Calculated properties

When BiGeRbS4 (monoclinic) is measured, the band gap is 2.23 eV. Calculations on monoclinic BiGeRbS₄ [P2₁/c] with r²SCAN0 yield a calculated energy band gap of 3.79 eV.

With HSEsol, we obtain for lawrencite (FeCl2) [R-3m] a calculated energy band gap of 3.35 eV.

With B3LYP, we obtain for orthorhombic BiErO₉W₂ [Pnma] (remark: 4f levels left out) a calculated energy band gap of 4.60 eV.

Measurements on ClCs (Pm-3m) find a band gap of 8.2 eV. Calculations on α-ClCs (on the r2SCAN+rVV10 structure) with HISS yield a calculated energy band gap of 7.24 eV.